Computed values

We ran DFT (PBEsol) on Hf₂V₄CN₅ in #156 (remark: without LO-TO splitting) and found that its highest zone-center phonon frequency is 672 cm-1. We ran DFT (r2SCAN) on ordered Mg₀.₂₅Cd₀.₇₅S₀.₅Se₀.₅ in #160 (remark: without LO-TO splitting) and found that its highest zone-center phonon frequency is 320 cm-1. We ran DFT (PBEsol) on Cr₇Ge in #200 (+1% (001) biaxial strain) (remark: without LO-TO splitting) and found that its highest zone-center phonon frequency is 326 cm-1. When BeCdZn₂S₄ in #160 (-3% (0001) biaxial strain) is calculated with DFT (r2SCAN) (remark: without LO-TO splitting), the highest zone-center phonon frequency is 609 cm-1. We ran HISS on SnSi₄C in #44 (remark: without LO-TO splitting) and found that its highest zone-center phonon frequency is 603 cm-1. When VSi2 in Cmcm (on the lattice of TiSi2) is calculated with DFT (r2SCAN) (remark: without LO-TO splitting), the highest zone-center phonon frequency is 406 cm-1. We ran DFT (PBEsol) on CoAl₅ in #123 (remark: without LO-TO splitting) and found that its highest zone-center phonon frequency is 335 cm-1. When Cd4SSeTe2 in R3m (-1% biaxial strain in the (0001) plane) is calculated with Stillinger-Weber (force field) (remark: without LO-TO splitting), the highest zone-center phonon frequency is 348 cm-1. When ordered Ga₀.₇₅Al₀.₂₅P₀.₅Sb₀.₅ in #38 is calculated with DFT (PBEsol) (remark: without LO-TO splitting), the highest zone-center phonon frequency is 401 cm-1. When rubidium tetrafluoroaluminate (RbAlF₄) in #123 is calculated with DFT (LDA) (remark: without LO-TO splitting), the highest zone-center phonon frequency is 683 cm-1. When Cd4HgS3Te2 in R3m (+6.75% shear strain between [11-20] and [1-100]) is calculated with DFT (r2SCAN) (remark: without LO-TO splitting), the highest zone-center phonon frequency is 284 cm-1. We ran hybrid DFT (HSE06) on La₂Rh₂AlSi in #99 (using the La₂Co₂AlSi cell parameters) (remark: without LO-TO splitting) and found that its highest zone-center phonon frequency is 369 cm-1.